Simulation summary

oxygen on a monolayer of Ru on Cu on Ag(111) at -3.5% strain by PET-MAD (a learned potential) -> O adsorption energy at 1/4 ML -4.53 eV, O adsorption energy from 1/4 to 1/2 ML -4.00 eV, O adsorption energy from 1/2 to 1 ML -3.13 eV, upright O vibration at 1/4 ML 479 cm⁻¹
oxygen on the (111) face of platinum subjected to -1.5% strain by PET-MAD (a learned potential) -> O adsorption energy at 1/4 ML -1.99 eV, O adsorption energy from 1/4 to 1/2 ML -1.21 eV, O adsorption energy from 1/2 to 1 ML 0.0665 eV, upright O vibration at 1/4 ML 469 cm⁻¹
O hopping along Si²⁺-NH(for O)-Si⁴⁺ at a Si(001)/SiO2 interface, model B (across 20: Si-O-Si 149°) at +6.0% strain by hybrid DFT (HSE06) -> formation energy relative to the atom in crystalline Si 2.65 eV, migration barrier 1.41 eV
B for Si in plane 2 (site 1, with 4 Si as neighbours) at a contact of amorphous Zr0.50Si0.50 on Si, sample 3 by HSE06+SOC -> segregation energy from the bulk -0.92 eV, shift of the electron barrier 0.359 eV